Calculated properties

## tetragonal PuLi$_2$PN (I4/mcm, No. 140)
r2SCAN shifted to the HSE06 gap results
long-wavelength refractive index: 3.61
high-frequency dielectric constant ε$_∞$: 13.0
refractive index n (λ = 589 nm): 3.24
birefringence Δn at long wavelengths: 0.643
Δn at 589 nm: 0.455
direct absorption onset at α = 1 μm⁻¹: 0.78 eV

## Ba4LaPt3O12 (C2/m)
r²SCAN results
shortest Pt–O distance: 1.97 angstrom
shortest La–O distance: 2.32 angstrom
shortest Ba–O distance: 2.72 angstrom